Simulation summary

When Ca7Al5Si5H3 (space group P-6m2, hexagonal) is calculated with DFT (r2SCAN), the magnetic moment per atom is 0.04 μ_B/atom.
We ran phonons at Γ and the response to a field (r2SCAN+rVV10) on Y2CI2 (space group P-3m1, trigonal) (temperature: 300, bands: hse06, carriers: electrons, doping: 19) and found that its AMSET input static dielectric constant ε_0 is 27.9 and its effective energy of the polar optical phonons is 41 meV.
We ran hybrid DFT (HSE06) on Ba2B3S6Br (space group R32) and found that its calculated minimum vertical gap between the valence and conduction bands is 4.11 eV, its mass density is 2.77 g/cc and its energy relative to competing phases is 18 meV/atom.
When CsRbWO4 (space group P-3m1, trigonal) is calculated with DFT (r2SCAN), the formation energy is -2.33 eV per atom.
We ran Boltzmann equation in r2SCAN on Ra2MoO5 (space group Pna21, orthorhombic) (temperature: 300) and found that its mean phonon thermal conductivity at room temperature calculated with the r2SCAN functional is 1.15 W/(m K), its minimum over directions of the lattice thermal conductivity κ_l at room temperature from r2SCAN Boltzmann transport is 0.97 W/(m K), its max-to-min anisotropy ratio of the phonon thermal conductivity at room temperature from r²SCAN BTE calculations is 1.47, its mean fractional phonon linewidth at room temperature from r²SCAN Boltzmann transport calculations is 3.5 % and its off-diagonal share of the lattice thermal conductivity at room temperature from r2SCAN Boltzmann transport is 24 %.
We ran r2SCAN, of the electrons alone, at long wavelengths on MgIn2Se4 (space group I-4, tetragonal) and found that its real part of the refractive index is 2.419 and its optical anisotropy Δn is 0.053.
When Li5Cu3Sb (space group P-3, trigonal) is calculated with a learned potential, on a structure that the potential relaxed and DFT didn't, the volume of the MLFF-optimized structure without DFT optimization is 15.18 Å³/atom, the ΔE_f with both energy and relaxation from an ML potential instead of DFT is -0.233 eV per atom and the ML-potential decomposition energy (negative if stable, structure relaxed by the potential and not by DFT) is 99 meV/atom.
When TmPS (space group Pnma, orthorhombic) is calculated with DFT (r2SCAN), the volume is 19.0 Å³/atom.
We ran r2SCAN+rVV10 on BaAg2Se2 (space group P-3m1) and found that its electron density-of-states effective mass is 0.16 m_0, its m*_e along the lightest axis is 0.15 m_0, its maximum directional electron effective mass is 0.19 m_0, its energy separation to the next conduction band at the CBM is 1.52 eV, its valence-band DOS effective mass is 1.20 m_0 and its hole effective mass in the lightest direction is 0.53 m_0.
When MnPS3 (space group C2/m, monoclinic) is calculated with r2SCAN+rVV10, the volume is 20.4 Å³/atom.
We ran r2SCAN, of the electrons alone on AgBiI4 (space group Imma, orthorhombic) and found that its optical anisotropy Δn is 0.267 and its real part of the refractive index is 2.444.
When Co3PtN (space group Pm-3m) is calculated with DFT (r2SCAN), the transport spin polarization is -10 %, the ω_p,min over all directions is 3.58 eV, the largest plasma energy ħω_p along any direction is 3.58 eV, the ρ_0λ is 11.2 10⁻¹⁶ Ω m², the product of bulk resistivity and mean free path along the most favourable axis is 11.2 10⁻¹⁶ Ω m² and the resistivity scaling figure of merit ρ_0 × λ (worst axis) is 11.2 10⁻¹⁶ Ω m².
We ran DFT (r2SCAN) on Hf3Pb (space group I4/mmm, tetragonal) and found that its electrical resistivity at 300 K is 38.2 micro-ohm cm.
When HgPt2Te2 (space group R-3m, rhombohedral) is calculated with r2SCAN+rVV10, the transport spin polarization (negative if minority spins dominate) is 0.0 %, the rms electron velocity at the Fermi level is 7.70 10⁵ m/s, the ω_p,min over all directions is 4.75 eV, the ρ_0λ is 12.5 10⁻¹⁶ Ω m², the product of bulk resistivity and mean free path along the most favourable axis is 11.0 10⁻¹⁶ Ω m² and the resistivity scaling figure of merit ρ_0 × λ (worst axis) is 16.9 10⁻¹⁶ Ω m².
When CdInBr3 (space group Pnma, orthorhombic) is calculated with r2SCAN+rVV10, the formation energy is -0.93 eV per atom.
When LiBH4 (space group P42/mnm) is calculated with BSE on r2SCAN, the linear dichroism in Li K-edge XAS is 8 Mb and the BSE depth of the lowest-energy Li K-edge XAS peak below the CBM is 1.8 eV.